Calculated properties

crystal  symmetry  functional  result
ordered SrHf0.25Ti0.25Zr0.5O3  P4/m, #83  MACE-MPA-0 (machine-learned potential)  max. Γ phonon freq. (computed cell) 809.3 cm^-1
ordered BeSe0.75S0.25  P-43m, #215  r²SCAN  max. Γ phonon freq. (computed cell) 627.1 cm^-1; energy of mixing ΔE_mix (reference states: BeSe and BeS, both in space group F-43m) 11.37 meV atom⁻¹
AlN  F-43m, #216  GGA-PBE  max. Γ phonon freq. (computed cell) 697.9 cm^-1
Hf2Sn3S5Se5  P3m1, #156  PET-OMat-S+D3(BJ) (machine-learned potential)  max. Γ phonon freq. (computed cell) 329.2 cm^-1